Simulation summary

PBEsol gives SrLaZn2Sb2 (P-3m1) (remark: doubtful) a Drude plasma energy ħω_p along the c axis of 3.382 eV and a ρ × λ parallel to the c axis of 18.58 10⁻¹⁶ Ω m².